ErNiSb2 in P4/nmm by r2SCAN meta-GGA -> formation energy per atom -0.7 eV/atom
tetragonal spinel copper chromite, gap: own, wavelength: 242, period: 125, width: 38, height: 188 by r²SCAN+U, with independent particles -> thin-film refractive index (n) at λ = 242 nm 2.66, imaginary refractive index k of the film at 242 nm 0.60
CuS4TiV in Pmma by time-dependent r²SCAN -> energy of the dominant peak in the electron energy-loss spectrum from time-dependent DFT 21.8 eV
baddeleyite-type NbON in P21/c by an optimally tuned hybrid (PBE-based) -> SR exact-exchange weight from optimal tuning 11.6 %, position variance ⟨r²⟩ − ⟨r⟩² of the tuning Wannier function 2.04 Å²
ZrGa2-type Al2Ti by r2SCAN meta-GGA -> magnetic moment per atom 0.0 μB/atom
O8PbSn3 in Immm by r2SCAN meta-GGA -> lattice contribution to the thermal conductivity along a at 300 K (Boltzmann transport, r2SCAN functional) 31.11 W m-1 K-1, phonon thermal conductivity along b at 300 K from r²SCAN Boltzmann transport calculations 20.73 W m-1 K-1, lattice contribution to the c-axis thermal conductivity at 300 K from Boltzmann transport theory at the r2SCAN level 21.76 W m-1 K-1, thermal-conductivity-weighted median phonon mean free path at 300 K from r2SCAN BTE calculations 69.1 nm, directionally averaged lattice thermal conductivity κ_l at 300 K for a monoisotopic composition (Peierls–Boltzmann equation, r2SCAN) 25.23 W m-1 K-1, 4ph scattering rate Γ_4ph normalised by the total rate for heat-carrying modes at 300 K (BTE with r2SCAN force constants) 4.4 %
Sc6InS3 in P21/m by r2SCAN meta-GGA (remark: the magnetic order is undecided) -> maximum magnetic moment on an individual atom 0.21 μ_B, magnetization 0.00 T, absolute spin polarisation at the Fermi level 0.00 %, energy of the lowest non-ferromagnetic order relative to the ferromagnetic state -2 meV per magnetic atom
Fe16Hf6Si7 (100) in Fm-3m by r2SCAN meta-GGA -> E_surf 2.2 J/m²